| crystal | symmetry | functional | spin moment of Ni [μB] | measured |
|---|---|---|---|---|
| millerite (NiS) | #160 | LDA | 0.00 | NiS (P63/mmc): ordered moment = 1.5 μB (for Ni, just below the first-order magnetic transition) |
| penroseite (NiSe2) | - | r²SCAN | 1.22 | - |